We ran r²SCAN+U on NpAgKBr₆ (P3̄1c) and found that its other spins edge below the valence band top is 0.08 eV and its other spins edge above the conduction band bottom is 0.83 eV. When Mn₂Fe₃VP₆O₂₄ (R3) is calculated with r²SCAN+U, the other spins edge below the valence band top is 0.38 eV and the other spins edge above the conduction band bottom is 0.03 eV. When MoCrLaCaO₆ (Pc) is calculated with r²SCAN+U, the other spins edge below the valence band top is 0.69 eV and the other spins edge above the conduction band bottom is 0.45 eV. When KU₂P₃O₁₂ (R3̄c) is calculated with r²SCAN+U, the other spins edge below the valence band top is 2.09 eV and the other spins edge above the conduction band bottom is 0.83 eV. We ran r2SCAN on NpB₃H₁₂ (Fm3̄c) and found that its other spins edge below the valence band top is 3.08 eV and its other spins edge above the conduction band bottom is 0.71 eV. We ran r²SCAN+U on Mg30NiFeO32 (P4/mmm) and found that its other spins edge below the valence band top is 0.93 eV and its other spins edge above the conduction band bottom is 0.58 eV. We ran r²SCAN+rVV10 on Np₂LaNa₃Te₆ (C2/m) and found that its other spins edge below the valence band top is 0.95 eV and its other spins edge above the conduction band bottom is 0.33 eV. When Ti₃Mn₅Ca₈O₂₄ (P4/mmm) is calculated with r²SCAN+U, the other spins edge below the valence band top is 0.07 eV and the other spins edge above the conduction band bottom is 0.00 eV. When Nb₃Ba₅O₃F₂₀ (P6₃/m) is calculated with r2SCAN, the other spins edge below the valence band top is 0.00 eV and the other spins edge above the conduction band bottom is 4.53 eV. We ran r²SCAN+U on Mg30CoMnO32 (P4/mmm) and found that its other spins edge below the valence band top is 1.10 eV and its other spins edge above the conduction band bottom is 1.08 eV. When VMgAs₂O₇ (P2₁/c) is calculated with r²SCAN+U, the other spins edge below the valence band top is 0.59 eV and the other spins edge above the conduction band bottom is 0.65 eV. We ran r²SCAN+U on K3CaPu2O9 (Cm) and found that its other spins edge below the valence band top is 0.78 eV and its other spins edge above the conduction band bottom is 0.15 eV. When InFeCe₃S₇ (P6₃) is calculated with r2SCAN, the other spins edge below the valence band top is 0.05 eV and the other spins edge above the conduction band bottom is 0.01 eV. We ran r²SCAN+U on MgTiW(PO4)3 (Cc) and found that its other spins edge below the valence band top is 0.85 eV and its other spins edge above the conduction band bottom is 0.84 eV. We ran r2SCAN on CsPdP4O12 (P21) and found that its other spins edge below the valence band top is 0.67 eV and its other spins edge above the conduction band bottom is 0.16 eV. When CuC10N2H6Br6 (P-1) is calculated with r²SCAN+rVV10, the other spins edge below the valence band top is 0.52 eV and the other spins edge above the conduction band bottom is 1.52 eV. When HoMnO3 (Pnma) is calculated with r²SCAN+U, the other spins edge below the valence band top is 1.72 eV and the other spins edge above the conduction band bottom is 1.90 eV. We ran r²SCAN+rVV10 on U₂TlK₃Se₆ (C2/m) and found that its other spins edge below the valence band top is 0.19 eV and its other spins edge above the conduction band bottom is 0.96 eV. We ran r²SCAN+U on Ti₆CrO₁₂ (P1̄) and found that its other spins edge below the valence band top is 2.83 eV and its other spins edge above the conduction band bottom is 0.23 eV. When Nb₁₀NaO₁₈ (P2₁/c) is calculated with r2SCAN, the other spins edge below the valence band top is 0.07 eV and the other spins edge above the conduction band bottom is 0.05 eV. We ran r²SCAN+U on Cs₂U₃H₄P₆O₂₀ (C2/m) and found that its other spins edge below the valence band top is 1.78 eV and its other spins edge above the conduction band bottom is 0.75 eV. We ran r²SCAN+U on MnFe7(PO4)8 (Pm) and found that its other spins edge below the valence band top is 0.14 eV and its other spins edge above the conduction band bottom is 0.67 eV. When AgGd₅S₈ (I4̄) is calculated with r2SCAN, the other spins edge below the valence band top is 0.01 eV and the other spins edge above the conduction band bottom is 0.14 eV. When C₉H₆CoN₆O₂ (C2/m) is calculated with r²SCAN+rVV10, the other spins edge below the valence band top is 0.16 eV and the other spins edge above the conduction band bottom is 0.28 eV. We ran r²SCAN+rVV10 on C7H7Cl2CuN7 (P-1) and found that its other spins edge below the valence band top is 0.31 eV and its other spins edge above the conduction band bottom is 2.06 eV. We ran r2SCAN on EuP₆N₁₂H₄ (Fmm2) and found that its other spins edge below the valence band top is 4.15 eV and its other spins edge above the conduction band bottom is 0.04 eV. When CsRbEu2Sb2 (P4mm) is calculated with r²SCAN+rVV10, the other spins edge below the valence band top is 1.09 eV and the other spins edge above the conduction band bottom is 0.46 eV. We ran r²SCAN+rVV10 on K₃CmBr₆ (P2₁/c) and found that its other spins edge below the valence band top is 0.36 eV and its other spins edge above the conduction band bottom is 1.17 eV. When Cr₁₂Ga₂Zn₃S₂₄ (I4̄m2) is calculated with r2SCAN, the other spins edge below the valence band top is 0.34 eV and the other spins edge above the conduction band bottom is 0.33 eV. When ZnCeRbSe₃ (Cmcm) is calculated with r²SCAN+rVV10, the other spins edge below the valence band top is 1.53 eV and the other spins edge above the conduction band bottom is 0.12 eV. When CuSO4·3H2O (Cc) is calculated with r²SCAN+U, the other spins edge below the valence band top is 0.17 eV and the other spins edge above the conduction band bottom is 3.02 eV. We ran r²SCAN+U+rVV10 on Cu₂U₃O₈(CO₃)₂(OH)₂·4H₂O (P1̄) and found that its other spins edge below the valence band top is 0.11 eV and its other spins edge above the conduction band bottom is 0.00 eV.